{"compound": "TiNi7Sb2As2", "space_group": "I4/mmm", "method": "DFT-r2SCAN", "dNN(Ni–As) [angstrom]": 2.30, "first-neighbor distance r(Ni–Ni) [angstrom]": 2.53, "dNN(Ti–Ni) [angstrom]": 2.53, "dNN(Ni–Sb) [angstrom]": 2.58}
{"compound": "Ba2GaSbN", "space_group": "P21/m", "method": "r2SCAN+rVV10", "dNN(Ga–N) [angstrom]": 1.87, "dNN(Ba–N) [angstrom]": 2.63, "dNN(Ga–Sb) [angstrom]": 2.68}
{"compound": "C19H16BrP", "space_group": "P21", "method": "r2SCAN+rVV10", "dNN(C–H) [angstrom]": 1.08, "first-neighbor distance r(C–C) [angstrom]": 1.37, "dNN(H–P) [angstrom]": 1.42, "dNN(C–Br) [angstrom]": 1.92}
{"compound": "La3Mg2Ag3In", "space_group": "Amm2", "method": "DFT-r2SCAN", "dNN(Mg–Ag) [angstrom]": 2.86, "dNN(Ag–In) [angstrom]": 2.97, "dNN(La–Ag) [angstrom]": 3.22}
{"compound": "Rb2U2PuTe6", "space_group": "C2/m", "method": "r2SCAN+rVV10", "dNN(U–Te) [angstrom]": 3.11, "dNN(Pu–Te) [angstrom]": 3.15, "dNN(Rb–Te) [angstrom]": 3.63}
{"compound": "V6Mo5Pt", "space_group": "Immm", "method": "DFT-r2SCAN", "dNN(V–Mo) [angstrom]": 2.61, "dNN(V–Pt) [angstrom]": 2.68}
{"compound": "Nb2Rh5Ga", "space_group": "Pbam", "method": "DFT-r2SCAN", "dNN(Rh–Ga) [angstrom]": 2.57, "dNN(Nb–Rh) [angstrom]": 2.67}
{"compound": "LaZnIn2", "space_group": "Cmcm", "method": "DFT-r2SCAN", "dNN(Zn–In) [angstrom]": 2.88, "dNN(La–In) [angstrom]": 3.27}